Computed values

We ran PBEsol on Fe substituting for Ni in Co3NiSi8 in I4/mmm (1 in 4) (remark: doubtful: it includes the strain energy of another functional's geometry) and found that its substitution energy is 0.43 eV.
We ran PET-OMat-S (machine-learned potential) on Bi substituting for Te (next to 3 Cd and 1 Mn) in Cd3MnTe4 in Pmm2 (1 in 16) and found that its substitution energy is 1.59 eV.
We ran r2SCAN on substitutional P on the O site (next to 1 Ga and 3 In) in rhombohedral GaZnInO4 in R3m (1-in-16 replacement) and found that its substitution energy is 6.89 eV.
When Ge substituting for Si in PdSi in P213 (1 in 16) is calculated with r2SCAN+rVV10 (remark: doubtful: it includes the strain energy of another functional's geometry), the substitution energy is 0.03 eV.
We ran rev-vdW-DF2 on substitutional S on the Te site in 2H-WTe2 (1-in-16 replacement) and found that its substitution energy is -1.16 eV.
We ran r2SCAN+D3(BJ) on In substituting for Mg in Mg3ZnO4 in Pm-3m (1 in 12) (remark: doubtful: it includes the strain energy of another functional's geometry) and found that its substitution energy is 5.63 eV.
When substitutional Cu on the Ni site in tetragonal TiNiSn in I-4m2 ((001)-oriented, in-plane biaxial strain of +0.75%, 1 of 8 sites doped) is calculated with MACE-MPA-0+D3(BJ) (machine-learned potential), the substitution energy is 0.91 eV.
We ran rVV10 on substitutional Cl on the N site in WC-type NbN (1-in-18 replacement) (remark: doubtful: it includes the strain energy of another functional's geometry) and found that its substitution energy is 4.32 eV.
When Hg substituting for Cd in Sr3CdF8 in Pm-3m (1 in 4) is calculated with PBE (remark: doubtful), the substitution energy is 2.03 eV.
We ran LDA on substitutional Si on the Ga site in cubic Li2IrGa in F-43m (1-in-8 replacement) (remark: doubtful: it includes the strain energy of another functional's geometry) and found that its substitution energy is -0.72 eV.
When Ga substituting for Al (site 1 of 4) in Al4PAs3 in R3m (under +3% of biaxial strain in the (0001) plane ({111} on the underlying cubic axes), 1 in 16) is calculated with PBEsol, the substitution energy is 0.37 eV.
We ran PBEsol on substitutional As on the Se site in cubic Mg4TeSe3 in P-43m (1-in-12 replacement) and found that its substitution energy is 2.82 eV.